We ran HSE on NbPt2Cu [P4/mmm] and found that its mean density of states in a window of roughly ±0.2 eV centred on E_F is 0.803 states/eV per atom and its Fermi velocity averaged over the Fermi surface is 3.751 10⁵ m/s.
We ran r²SCAN on tetragonal magnesium germanium nitride [I-42d] (external pressure of 3 GPa) and found that its unit cell dimension a is 4.654 Å, its lattice parameter c is 8.507 Å, its density is 4.504 g/cm^3, its average nearest-neighbor distance ⟨d_NN⟩ is 1.913 Å, its smallest first-neighbour distance of germanium is 1.862 Å and its d_max from Ge to its first coordination shell is 1.862 Å. Measurements on MgGeN2 (Pna21) at ambient pressure find a density of 4.41 g/cm³ (X-ray density, X-ray powder diffraction).
We ran MACE-MPA-0 (machine-learned potential) on HfTaAlC [P-6m2] and found that its lowest zone-center optical phonon frequency (negative if imaginary) is 53.34 1/cm.
We ran PBEsol+SOC on tetragonal AgCuAsO4 [I-4] (applied [100]–[001] shear of +4.5%) and found that its maximum local spin moment is 0.530 μ_B and its largest orbital moment magnitude on any atom is 0.111 μ_B.